Crystal; Case; Functional; Remark; Segregation energy from the same sort of site in bulk TiSi2 (negative if bound) at the most stable site [eV]
Ru substitutionals on Ti sites at the (113) TB in C54 TiSi2; solute loading 1.4 atoms nm⁻², a the shortest axis, c the longest; PBEsol; not checked against measurements; -1.00